hexagonal ZnKP (No. 187) was studied in GGA-PBEsol, where its G$_{VRH}$ equals 27.71 GPa, its modulus of elasticity (Hill average) equals 67.80 GPa, its elastic stiffness c11 equals 124.5 GPa, its elastic stiffness c12 equals 36.70 GPa and its elastic stiffness c13 equals 7.87 GPa. Within PET-MAD-S 1.6 (machine-learned potential), Rb2CaMgSb2 (P-4m2) is found to have a G$_{VRH}$ of 13.12 GPa, a modulus of elasticity (Hill average) of 32.55 GPa, an elastic stiffness c11 of 45.04 GPa, an elastic stiffness c12 of 7.17 GPa, an elastic stiffness c13 of 12.87 GPa and an elastic stiffness c33 of 32.69 GPa. tetragonal Zn$_3$Ti$_2$Hf (No. 123) was studied in HSE06 hybrid DFT, where its G$_{VRH}$ equals 57.25 GPa, its modulus of elasticity (Hill average) equals 148.0 GPa, its elastic stiffness c11 equals 149.9 GPa, its elastic stiffness c12 equals 100.5 GPa, its elastic stiffness c13 equals 104.3 GPa and its elastic stiffness c33 equals 152.7 GPa. Within PBEsol+D3(BJ), cubic krypton (No. 225) is found to have a G$_{VRH}$ of 1.41 GPa, a modulus of elasticity (Hill average) of 3.55 GPa, an elastic stiffness c11 of 3.49 GPa, an elastic stiffness c12 of 1.93 GPa and an elastic stiffness c44 of 2.10 GPa. cubic SnAlNi (No. 216) (on the lattice of NiAlGe) was studied in MACE-MPA-0 (machine-learned potential), where its G$_{VRH}$ equals 64.05 GPa, its modulus of elasticity (Hill average) equals 174.2 GPa, its elastic stiffness c11 equals 298.7 GPa, its elastic stiffness c12 equals 160.9 GPa, its elastic stiffness c44 equals 61.01 GPa and its polycrystalline Poisson's ratio ν (Hill average) equals 0.360. CaIn2Bi2 (P63/mmc) was studied in MACE-MPA-0 (machine-learned potential), where its G$_{VRH}$ equals 13.58 GPa, its modulus of elasticity (Hill average) equals 35.46 GPa, its elastic stiffness c11 equals 47.20 GPa, its elastic stiffness c12 equals 21.27 GPa, its elastic stiffness c13 equals 22.64 GPa and its elastic stiffness c33 equals 46.19 GPa. Within MACE-MPA-0+D3(BJ) (machine-learned potential), tetragonal Bi$_2$Cu$_2$O$_2$SSe (No. 99) is found to have a G$_{VRH}$ of 34.15 GPa, a modulus of elasticity (Hill average) of 91.16 GPa, an elastic stiffness c11 of 156.0 GPa, an elastic stiffness c12 of 75.96 GPa, an elastic stiffness c13 of 67.69 GPa and an elastic stiffness c33 of 109.3 GPa. Zr12In2BiAs (Fm-3) was studied in PET-MAD-S 1.6 (machine-learned potential), where its G$_{VRH}$ equals 51.33 GPa, its modulus of elasticity (Hill average) equals 130.0 GPa, its elastic stiffness c11 equals 171.8 GPa, its elastic stiffness c12 equals 53.38 GPa, its elastic stiffness c44 equals 46.65 GPa and its polycrystalline Poisson's ratio ν (Hill average) equals 0.267.